Calculated properties

We ran PBE+D4+U on MgInAlO$_4$ in R3m and found that its harmonic average of the effective mass of holes over crystal directions is 2.566 m₀.